DFT results

- SrMg2PtSi (space group No. 107), (100) facet, 6.6 Å thick film: r²SCAN surface formation energy 1.11 J/m²
- ordered InP0.2As0.2Sb0.6 (space group No. 44), (010) facet, 8.9 Å thick film: HSE calculated bandgap 1.14 eV
- Ru3CuAl8 (space group No. 71): GGA-PBEsol cell volume per atom 13.8 Å^3/atom
- Mg5Bi (space group P-62m), (10-10) surface, 14.4 Å film: HSE electronic DOS in a window of about ±0.2 eV centered on the Fermi energy 0.410 states/eV per atom
- BeHgS2 (space group I-42d), Zn substituting for Be, 1 in 8: WC (remark: doubtful: it includes the strain energy of another functional's geometry) ΔE_sub 0.62 eV
- Cr23C6 (space group No. 225), Mn_Cr (3-fold site), 1 in every 23 substituted: PET-OMat-S (machine-learned potential) ΔE_sub -0.04 eV
- ordered Ga2Se1.5Te1.5 (space group No. 8), neutral Ga_Te (site 2 of 3), relative to the pure elements, supercell of 30 atoms: HSE (remark: doubtful: it includes the strain energy of another functional's geometry) defect formation enthalpy ΔHf 2.08 eV
- MgZrTiO5 (space group No. 36), N_O (site 5 of 5), dopant: N, 10%: LDA+U (remark: doubtful) calculated largest energy gap near the Fermi level 1.969 eV